Simulation summary

At the r2SCAN+rVV10 level, chromium difluoride dioxide (CrO$_2$F$_2$) [No. 14] shows a mean Bader charge (Cr) of 2.27 e, a mean Bader charge (O) of -0.52 e and a mean Bader charge (F) of -0.62 e.
According to r2SCAN+rVV10, C$_{12}$H$_{24}$MnN$_{10}$O$_{10}$ [No. 2] has a bulk over shear modulus of 2.20, a longitudinal sound speed of 4.31 km/s, a transverse sound speed of 2.29 km/s, a mean sound speed of 2.56 km/s, a Debye temperature of 371 K and a minimum lattice thermal conductivity of 1.2 W/(m K).
At the r2SCAN level, Co$_3$RuIr$_4$ [No. 123] shows a mean interband ε2 from 800 to 2500 nm of 91.
According to HSE06, Sr$_2$Pd$_3$PtAs$_4$ [No. 115] has a computed band gap of 0.00 eV.
According to r2SCAN, lithium metahafnate (Li$_2$HfO$_3$) [No. 15] has a mean electron effective mass of 0.73 electron masses.
According to r2SCAN shifted to the HSE06 gap, LiInAs [P-3m1] has a refractive index at 589 nm (across c) of 3.81 and a refractive index at 589 nm (along c) of 3.89.
According to r2SCAN, Pr$_3$Al$_4$Si$_6$ [No. 164] has an interband ε2 (3 eV) of 17 and an interband ε2 (5 eV) of 11.
According to r2SCAN+rVV10, AuTa2F12 [P-1] has a shear modulus of 7.8 GPa, a Young's modulus of 20.6 GPa, a Poisson ratio of 0.31, a density of 6.14 g/cm³, a hydrostatic bulk modulus of 16.9 GPa and a universal anisotropy index of 4.9.